{"formula": "InGa2Sb3", "sg": "C2/m, monoclinic", "xc": "PBEsol", "softest optical mode frequency at q = 0 (negative if unstable) [cm⁻¹]": 29.59, "mean κ_lat (T = 300 K) [W/m·K]": 8.504, "Tr(κ_L)/3 at room temperature with zero isotopic mass variance [W/m·K]": 8.555}
{"formula": "MgCd7SSe7", "sg": "P3m1, trigonal", "case": "-0.5% isotropic strain within the (0001) plane", "xc": "PBEsol", "softest optical mode frequency at q = 0 (negative if unstable) [cm⁻¹]": 16.98}